Calculated properties

solid Zn(tmeda)(C3F5O2)(Et) (C3F5O2 has SMILES O=C([O-])C(F)(F)C(F)(F)F), molecular solid, space group: P21/c, formula units per primitive cell: 4
functional: rev-vdW-DF2
average zinc–oxygen bond length: 2.031 angstrom
average zinc–carbon bond length: 1.978 angstrom
average zinc–nitrogen bond length: 2.165 angstrom
shortest intermolecular d(C···H): 2.67 angstrom
minimum intermolecular H–H distance: 2.13 angstrom
shortest intermolecular d(O···H): 2.46 angstrom